DFT results

gas-phase ion-pair dissociation e⁻ + PO₂H → P(O)H⁺ + O⁻ + e⁻; r2SCAN-D4//ωB97X-D3(BJ) (remark: not checked against measurements); thermochemical threshold energy at 0 K: 14.61 eV
the gas-phase dissociative electron attachment e⁻ + TaOI2 → TaOI + I⁻; ωB97M-V//ωB97X-D3(BJ) (remark: not checked against measurements; a ground state's spin is unsure); thermochemical threshold energy at 0 K: 0.78 eV